Computed values

compound	symmetry	method	remark	result
InGa5P6	P3m1	MACE-MPA-0+D3(BJ) (machine-learned potential)	-	elastic tensor component C44 31.35 GPa; Hill-averaged Poisson ratio 0.297; calculated Vickers hardness (empirical relation) 5.733 GPa; longitudinal sound speed in the polycrystalline material 5.580 km s⁻¹; aggregate shear-wave velocity VS 2.997 km s⁻¹; Debye temperature from elastic wave velocities 359.7 K
GaPdY2	P4/mmm, no. 123	MACE-MPA-0 (machine-learned potential)	-	elastic tensor component C44 39.74 GPa; Hill-averaged Poisson ratio 0.298; longitudinal sound speed in the polycrystalline material 4.401 km s⁻¹; aggregate shear-wave velocity VS 2.359 km s⁻¹; Debye temperature from elastic wave velocities 277.5 K
Cs3OI	Pm-3m, no. 221	DFT-PBEsol	-	elastic tensor component C44 7.67 GPa; Hill-averaged Poisson ratio 0.263; longitudinal sound speed in the polycrystalline material 2.531 km s⁻¹; aggregate shear-wave velocity VS 1.435 km s⁻¹; Debye temperature from elastic wave velocities 139.8 K
BaLa2Ru	R3m	MACE-MPA-0 (machine-learned potential)	-	elastic tensor component C44 6.58 GPa; Hill-averaged Poisson ratio 0.326; longitudinal sound speed in the polycrystalline material 2.423 km s⁻¹; aggregate shear-wave velocity VS 1.231 km s⁻¹; Debye temperature from elastic wave velocities 120.6 K
CaGeTe2	R-3m, no. 166	PET-MAD-S 1.6 (machine-learned potential)	-	elastic tensor component C44 40.48 GPa; Hill-averaged Poisson ratio 0.223; longitudinal sound speed in the polycrystalline material 4.016 km s⁻¹; aggregate shear-wave velocity VS 2.398 km s⁻¹; Debye temperature from elastic wave velocities 254.3 K
HfSi3C4	P-4m2, no. 115	GFN1-xTB (tight binding)	doubtful: the cell is unstable against strain in DFT	elastic tensor component C44 27.24 GPa; Hill-averaged Poisson ratio 0.354; longitudinal sound speed in the polycrystalline material 6.792 km s⁻¹; aggregate shear-wave velocity VS 3.226 km s⁻¹; Debye temperature from elastic wave velocities 465.6 K
Al4InSb4As	R3m, no. 160	PET-OMat-S (machine-learned potential)	-	elastic tensor component C44 22.81 GPa; Hill-averaged Poisson ratio 0.275; calculated Vickers hardness (empirical relation) 3.838 GPa; longitudinal sound speed in the polycrystalline material 4.343 km s⁻¹; aggregate shear-wave velocity VS 2.419 km s⁻¹; Debye temperature from elastic wave velocities 258.1 K
ordered Sr0.8Ca0.2O	I4/m, no. 87	SevenNet-l3i5 (machine-learned potential)	-	elastic tensor component C44 53.73 GPa; Hill-averaged Poisson ratio 0.228; longitudinal sound speed in the polycrystalline material 5.903 km s⁻¹; aggregate shear-wave velocity VS 3.503 km s⁻¹; Debye temperature from elastic wave velocities 449.6 K